gaseous LiMe, name: methyllithium
functional: r2SCAN-D4//ωB97X-D3(BJ)
remark: not checked against measurements; more diffuse functions might bind the anion more
adiabatic electron affinity (AEA): 0.38 eV
anion vertical detachment energy: 0.36 eV

amorphous indium-zinc oxide (2:1 In:Zn), O atom (of a hydroxyl; neighbours In at 2.17 Å (which has 5 O), In at 2.19 Å (6 O); H at 0.991 Å; 0.99 Å from the defect) at interstitial H (charge +1; as a hydroxyl; nearest metals In at 2.4 Å, In at 2.7 Å, In at 2.8 Å, In at 2.9 Å and In at 3.3 Å)
functional: LAK on r2SCAN geometries
remark: such values missed their lab check; a learned potential made the glass; the sign means little, as η is near 1
¹⁷O NMR quadrupolar coupling parameter C_Q: -5.51 MHz
EFG asymmetry parameter η: 0.85